Ti<sub>2</sub>CN (I4<sub>1</sub>/amd), added Pd atom, ordered alloy, substitutional on the N sublattice via kick-out of the host N by r²SCAN -> q<sub>Bader</sub>(Pd) -0.75 e, Pd magnetic moment 0 Bohr magnetons, trace of the relaxation volume tensor 20.8 Å^3, nearest Pd–C separation 2.07 Å, nearest Pd–Ti separation 2.35 Å
an extra Pd atom in amorphous W36Si14N50, relaxed from the largest voids, mean over sites by r²SCAN (remark: a learned potential made the glass) -> Bader charge of Pd at the transition state of the easiest hop -0.05 e, Bader volume of Pd at the saddle point of the lowest-barrier hop 18.7 Å^3, magnetic moment of Pd at the easiest hop's saddle 0 Bohr magnetons, d<sub>NN</sub>(Pd) at the saddle point of the lowest-barrier hop 2.21 Å